copper dialuminide in I4/mcm, S at a vacancy of Al near Al on Cu's site by r2SCAN (remark: not checked against measurements) -> formation-energy difference from S_Cu -0.62 eV